Computed values

crystal & system & functional & remark & result \\
\hline
gas-phase reaction FeCp(SiH3)(CO)2 → Fe(SiH3)(CO)2 + Cp & - & a collision-limit estimate on CCSD(T)//PBE0-D3(BJ) & not checked against measurements; a ground state's spin is unsure; a large T1 diagnostic & upper-limit estimate of log10(k$_∞$ / s⁻¹) at T = 200 °C -31.2; upper-limit estimate of log10(k$_∞$ / s⁻¹) at T = 300 °C -22.0; upper-limit estimate of log10(k$_∞$ / s⁻¹) at T = 400 °C -15.6 \\
α-cristobalite SiO2(101) with 4.9 single silanols per nm² & reaction O-GaEt2* + H2O → O-GaEt(OH)* + C2H6 (co-reactant's ligand exchange; following O-H* + GaEt3 → O-GaEt2* + C2H6; the grafted Ga is bonded to one O and one OH of the surface), 1.63 nm² cell & ωB97M-V//r2SCAN+rVV10 with a CCSD(T) cluster correction & not checked against measurements & E$_{ads}$ before reaction (negative = bound) -0.85 eV; ΔE$_{rxn}$ from the separated reactants to the separated products -0.61 eV; E(adsorbed products) − E(separated reactants), before desorption -0.80 eV; product desorption energy 0.19 eV \\
Hf(NMe2)4 adsorbed on bare In0.5Ga0.5As(110) & coverage 0.51 per nm², intact & r2SCAN+rVV10 & the alloy is an ordered stand-in & substrate deformation energy E$_{def}$,sub 0.60 eV; ΔE$_{def}$ of the adsorbate 1.37 eV; adsorbate-slab interaction energy, excluding deformation energies -4.01 eV; nonlocal correlation contribution to the adsorption energy (dispersion) -0.83 eV \\
Zr-doped wurtzite Al$_{0.75}$Sc$_{0.25}$N with Zr on 6.25% of cation sites and charge-compensating vacancies on 2.08% of cation sites & (0001) film at -3% biaxial strain, one quasi-random Al32Sc12Zr3N48 cell, single domain & r2SCAN+rVV10 & not checked against measurements & piezoelectric stress constant e33 1.86 C m⁻²; piezoelectric stress constant e31 -0.77 C m⁻²; piezoelectric stress constant e15 -0.46 C m⁻²; e$_{31}$,f -1.70 C m⁻² \\
In adatom on a free-standing 1H-MoS$_2$ monolayer with two neighbouring V_S2 column vacancies, top and bottom S missing in each & - & RPBE on r2SCAN+rVV10 geometries & not checked against measurements & penetration barrier through the sheet from the landing site 3.46 eV \\
unsaturated bond on a Ga atom bonded to three N atoms, close to the interface of Si$_3$N$_4$ on the polar faces of GaN & 0.6 Å into the GaN from interface 1, the Ga face, (0001), of GaN against Si3N4, total charge 0, reaction: Ga• + H2 → Ga-H + H & HISS & one path at one site in one model; the released atom ends up bonded, not free; not checked against measurements & E$_{IS}$ − E(DB⁰) − E(H$_2$, gas) 0.69 eV; transition-state energy relative to the isolated neutral dangling bond and gas-phase H$_2$ 1.30 eV; relative energy of the final state (zero: separated neutral dangling bond and H$_2$ gas molecule) -0.13 eV; energy of the separated products relative to the separated reactants 1.06 eV \\
clean AlAs(110) & band of the bend of AsH bonded to Al and C (mixed with the skeletal bend at C bonded to As and three C; the lower in wavenumber of 2 such; one mode per cell) at the reacting site after the step AsH2C(CH3)3(g) → AsHC(CH3)3* + H* (at two bonded surface atoms (bare Al and bare As)), 1.4 nm² cell & r2SCAN+rVV10 & the product may have lower forms & harmonic normal-mode frequency 509 cm⁻¹; harmonic vibrational frequency upon H-to-D isotopic substitution 382 cm⁻¹ \\
pair of neutral H and Cd atoms in vacuum & lowest electronic state found, the interaction energy over the bare nuclei's repulsion & scalar-relativistic r2SCAN & not checked against measurements & screening function φ(1.2 Å) 0.00380; screening function φ(1.3 Å) 0.00146; screening function φ(1.4 Å) -0.000202; screening function φ(1.5 Å) -0.00133 \\
reaction Sc(Me-amd)Cp2(g) + 23/4 [AlH(CH3)2]2(g) → Al3Sc(s) + 12/5 AlCp(g) + 61/10 Al(CH3)3(g) + 2 HCN(g) + 59/10 H2(g) + 47/10 CH4(g) & Me-amd: N,N'-dimethylacetamidinate & ωB97M(2) with measured sublimation enthalpies and rev-vdW-DF2's formation energy of the solid & the same calculation in ωB97M-V missed its lab check & ΔH$_{rxn}$(298 K) 8.12 eV \\
P42/nmc-phase ZrO$_2$ with 12.5% Y and 6.25% Ti cation substitution, compensated by vacancies on 3.12% of the O sites & stress-free, one quasi-random Zr26Y4Ti2O62 cell & r2SCAN+rVV10 & this method missed its lab check; the tetragonal cell is distorted, and is tetragonal only on average; the cell is held, and may deform if free & one third of the trace of the static dielectric tensor at fixed strain 33.0; lowest principal clamped static permittivity ε^S 26.3; intermediate principal static dielectric constant at constant strain 36.0; largest principal low-frequency dielectric constant, clamped (fixed strain) 36.8 \\
aqueous cleavage of the In-O bond of In(OH)2(H2O)-OZn(OH)(H2O)2 (a cluster model of an oxide of In, Ga, Zn or Sn, such as IGZO or ITO) by HF & 3 further explicit waters, etchant at 1 mol/L, a path on which the metal first binds the new group & r2SCAN-D4/SMD//B3LYP-D4 & this method missed its lab check; the change with temperature is unreliable; the metal has fewer neighbors than in many solids, so may react far more easily than its film; the metal may hold too few waters; ωB97M-V's barriers on metals are below measured ones; forms with a further bridge, which can be much lower, were left out & log10 k (Eyring, per bond, k in s⁻¹, 80 °C, 1 M etchant) 6.1 \\
SiHCl$_3$* → SiCl$_3$* + H* on the Si-terminated NiSi$_2$(111) surface & - & optB88-vdW//rev-vdW-DF2 & the same calculation in rev-vdW-DF2 missed its lab check & transition-state energy relative to the adsorbed reactant 0.55 eV; apparent activation barrier, referenced to the gas-phase reactant 0.05 eV \\
gas-phase reaction e + CHBr$_3$ → CHBr$_2$ + Br⁺ + 2e & - & r2SCAN-D4//ωB97X-D3(BJ) & - & thermochemical onset at 0 K 14.22 eV \\
gaseous Ru(C2H4)(CO) & name: carbonyl(ethylene)ruthenium & CCSD(T)//ωB97X-D3(BJ) & not checked against measurements & vertical detachment energy of the anion 1.69 eV \\
dissociation of gaseous Ni(PF$_3$) into Ni and PF$_3$ & - & B2GP-PLYP-D3(BJ)//ωB97X-D3(BJ) & not checked against measurements; the double hybrid and the other functionals disagree & 0 K bond dissociation energy 2.44 eV \\
the reaction Mo(PF2)2(PF3)3* → Mo(PF2)2(PF3)2* + PF3* on Mo(110) & - & rev-vdW-DF2 & this method missed its lab check; a bond is so stretched that an adsorbate may be little more than its pieces; the barrier may be too low, as DFT didn't follow the whole path & transition-state energy relative to the adsorbed reactant 0.26 eV \\
orthorhombic Ni$_3$Sn$_2$ & r2SCAN structure, axes b < a < c & r²SCAN & - & G/A (ballistic) across (001) 0.420 ×10¹⁵ S/m²; G/A (ballistic) across (100) 0.652 ×10¹⁵ S/m²; G/A (ballistic) across (010) 0.485 ×10¹⁵ S/m²; G/A (ballistic) across (110) 0.527 ×10¹⁵ S/m²; G/A (ballistic) across (101) 0.569 ×10¹⁵ S/m²; G/A (ballistic) across (011) 0.463 ×10¹⁵ S/m² \\
CoSi$_2$ & (132) surface plane, fluorite structure, unreconstructed, terrace ending in a whole Si-Co-Si layer, vicinal to (111), lowest-energy edge termination in PBEsol at midway chemical potentials, whose least coordinated atom is Si with 5 neighbours, with 1 more Si atom per period than the crystal and its terraces would have & LDA on rescaled PBEsol geometries & not checked against measurements & γ$_{surf}$ (chemical potentials midway between the pure elements' limits) 2.12 J m-2 \\
amorphous In-Ga-Zn oxide (In:Ga:Zn = 5:1:3) & O atom (bonded to 1 In and 2 Ga; 3.05 Å from the defect) at an O vacancy (charge 0; the missing O was bonded to 2 In, 1 Ga and 1 Zn; nearest metals In at 1.6 Å, In at 2.0 Å, Zn at 2.5 Å, Ga at 2.8 Å and Zn at 3.6 Å) & r²SCAN & not checked against measurements; a learned potential made the glass; with the core hole its sign may differ & O 1s binding energy shift in the initial-state approximation, relative to the O mean in the pristine film 0.73 eV; ΔE$_B$(O 1s, initial state) with respect to the same site in the defect-free cell 0.15 eV \\
the gas-phase protolysis MoF6 + H2O2 → Mo(OOH)F5 + HF & - & CCSD(T)//ωB97X-D3(BJ) & the same calculation in ωB97M-V missed its lab check on transition metals' reaction enthalpies & ΔH$_{rxn}$ at 298 K -11.2 kJ/mol \\
hydrogenated amorphous silicon carbonitride (SiCN:H) with 39% H (modelled as Si36N22C28H54) & one Cl2 molecule, at one cell's lowest site, centred 2.22 Å from the nearest atom of the undisturbed glass, closest contact Cl to H 2.43 Å, at rest & r2SCAN+rVV10 & the glass is a bond-switching model; for the intact gas, which may also react with the glass & highest harmonic frequency of the guest (host atoms fixed) 420 cm⁻¹; harmonic vibrational frequency of the guest's 2nd highest mode with the glass atoms frozen 170 cm⁻¹; harmonic vibrational frequency of the guest's 3rd highest mode with the glass atoms frozen 160 cm⁻¹; 4th highest harmonic eigenfrequency of the guest with the glass immobilised 140 cm⁻¹; 5th highest harmonic eigenfrequency of the guest with the glass immobilised 110 cm⁻¹; 6th highest harmonic eigenfrequency of the guest with the glass immobilised 90 cm⁻¹ \\
an isolated pair of neutral O and Sr atoms & lowest electronic state found, positive if the Sr end is positive & scalar-relativistic r2SCAN & - & electric dipole moment at an internuclear distance of 0.15 Å 0.64 D; electric dipole moment at an internuclear distance of 0.2 Å 0.48 D; electric dipole moment at an internuclear distance of 0.25 Å -0.31 D; electric dipole moment at an internuclear distance of 0.3 Å -0.03 D; electric dipole moment at an internuclear distance of 0.35 Å 0.04 D; electric dipole moment at an internuclear distance of 0.4 Å 2.16 D \\
reaction ZrI3* → ZrI2* + I* on Si-terminated ZrSi2(021) (axes c < a < b) & - & rev-vdW-DF2 & - & Zr-I bond length in the transition state (breaking bond) 3.53 Å; transition-state imaginary-mode wavenumber with immobile slab atoms, sign dropped 52 cm⁻¹; q$_{ads}$(TS), net Bader charge -0.02 e; ΔZPE‡ (forward) -0.01 eV \\
gaseous SiH3OO & name: silylperoxyl radical & PBE0-D3(BJ)//ωB97X-D3(BJ) & not checked against measurements & ionization energy without geometry relaxation 10.46 eV; E(neutral) − E(anion) with both at the neutral equilibrium geometry 1.02 eV; adiabatic electron affinity (rearranged anion) 2.46 eV; vertical detachment energy of the rearranged anion 3.71 eV \\